Q: What does transition-state theory on HSE06-D3(BJ)//r2SCAN+rVV10 give for the etch step H2O2(g) → H2O (near the surface, with no covalent bond to it) + O (on the site's own Si and its neighbour Si), with the surface's Si-Si (the named bond) parted (the first reaction of H2O2 near the Si-Si chain bond of (*Si)(*SiH)Si(OH)2; once the site has reacted with 1 H2O) on slab of Si(110) whose top-layer atoms are each capped with one H (1.25 nm² cell) (remark: r2SCAN+rVV10 missed its lab check on barriers; another bond may react more easily)?
A: The log10 of the reaction rate per free site in s⁻¹ from the gas phase at 1 Torr and 25 °C is -7.7, the log10 of the reaction rate per free site in s⁻¹ from the gas phase at 1 Torr and 250 °C is -3.7, the log10 of the reaction rate per free site in s⁻¹ from the gas phase at 1 Torr and 600 °C is -1.4, the log10 of the rate constant in s⁻¹ for reaction from the adsorbed state at 25 °C is -4.9, the log10 of the rate constant in s⁻¹ for reaction from the adsorbed state at 250 °C is 2.6 and the log10 of the rate constant in s⁻¹ for reaction from the adsorbed state at 600 °C is 6.6.